compound; symmetry; case; theory; remark; result
wurtzite GaN; P63mc; +1.2% uniaxial strain along [1-100]; GFN1-xTB (tight binding); -; "strain energy 0.850 meV atom⁻¹; uniaxial stress σ (positive in tension) 1.748 GPa"
hexagonal zinc telluride (ZnTe); P6422; uniaxial strain ∥ [0001]: +1.5%; DFT-LDA; -; "strain energy 1.261 meV atom⁻¹; uniaxial stress σ (positive in tension) 1.113 GPa"
monoclinic O2Si; Cc; +1.6% biaxial strain parallel to (010), zero out-of-plane strain; non-SCC DFTB (tight binding); -; "strain energy 1.764 meV atom⁻¹; average in-plane stress (tensile positive) 1.240 GPa"
RaSrBr4; R-3m; +3% biaxial strain in the (0001) plane, other dimensions held; r2SCAN meta-GGA; -; "strain energy 11.53 meV atom⁻¹; average in-plane stress (tensile positive) 1.527 GPa"
trigonal calcium aluminum carbide (CaAl2C2); P-3m1; -3.6% biaxial strain parallel to (0001), zero out-of-plane strain; mBEEF; -; "strain energy 44.62 meV atom⁻¹; average in-plane stress (tensile positive) -16.36 GPa"
tetragonal Cd2SeTe; P-4m2; -2.25% uniaxial deformation along [001], cell otherwise fixed; DFT (PBEsol); -; "strain energy 2.939 meV atom⁻¹; uniaxial stress σ (positive in tension) -1.317 GPa"
In; I4/mmm; +3% biaxial strain in the (100) plane, other dimensions held; PET-OMat-S (machine-learned potential); -; "strain energy 11.15 meV atom⁻¹; average in-plane stress (tensile positive) 1.907 GPa"
monoclinic Ag2SSe3SiZn; Cm; (100) biaxial strain, ε = -2.4%; DFT (PBEsol); -; "strain energy 7.938 meV atom⁻¹; average in-plane stress (tensile positive) -2.230 GPa"
tetragonal potassium cadmium tin sulfide (K2CdSnS4); I-42m; (110) biaxial strain, ε = +1.5%; DFT (PBEsol); -; "strain energy 2.105 meV atom⁻¹; average in-plane stress (tensile positive) 0.887 GPa"
monoclinic intermetallic Zn3Al; C2/m; (010) biaxial strain, ε = +2%; r2SCAN+D4; doubtful: the k-mesh, or the interpolation on it, may be too coarse; "strain energy 4.608 meV atom⁻¹; average in-plane stress (tensile positive) 1.932 GPa"
wurtzite InP; -; uniaxial strain ∥ [1-100]: -0.75%; Vashishta (force field); -; "strain energy 0.367 meV atom⁻¹; uniaxial stress σ (positive in tension) -0.603 GPa"
trigonal BGaP2; P3m1; (0001) biaxial strain, ε = -3%; r2SCAN meta-GGA; -; "strain energy 25.22 meV atom⁻¹; average in-plane stress (tensile positive) -9.010 GPa"
rhombohedral scandium aluminum nitride (Sc3AlN4); R-3m; (0001) biaxial strain, ε = +1%; DFT (PBEsol); -; "strain energy 3.154 meV atom⁻¹; average in-plane stress (tensile positive) 5.061 GPa"
tetragonal cobalt hafnium silicide (Co2HfSi2); I4/mmm; applied [100]–[001] shear of +1.2%; MACE-MPA-0 (machine-learned potential); -; "strain energy 0.635 meV atom⁻¹; σ_shear 1.258 GPa"
rhombohedral lithium hafnium chloride (Li2HfCl6); R-3; uniaxial strain ∥ [11-20]: -1%; r2SCAN+D3(BJ); -; "strain energy 0.334 meV atom⁻¹; uniaxial stress σ (positive in tension) -0.486 GPa"
α-SSn; -; (001) biaxial strain, ε = -0.75%; DFT (PBEsol); doubtful: it relaxed to a cell whose proportions differ from the given one's by over 8%; "strain energy 0.548 meV atom⁻¹; average in-plane stress (tensile positive) -0.443 GPa"